We ran DFT-HSE06 on orthorhombic ordered Sr0.5Ca0.5Al (space group Amm2) and found that its DOS near EF (about ±0.2 eV) is 0.432 states/eV per atom, its avg. Fermi velocity vF is 6.268 10⁵ m/s, its G_Hill is 18.10 GPa, its E_Hill is 44.30 GPa, its VRH Poisson's ratio is 0.224 and its longitudinal wave velocity of the polycrystalline aggregate is 4.521 km/s.
When tetragonal Zn2Pd3Ti (space group P4/mmm) is calculated with GAM, the DOS near EF (about ±0.2 eV) is 0.613 states/eV per atom, the spin polarization ratio near the Fermi energy is -0.66 % and the largest single-site spin moment (m_max) is 0.307 Bohr magnetons.